Calculated properties

formula, symmetry, system, method, density of states within about 0.2 eV of the Fermi energy [states/eV per atom]
hexagonal Mo4AuGeC2, "P-6m2, No. 187", [11-20] axis strained uniaxially by -2.4%, r2SCAN+SOC, 0.554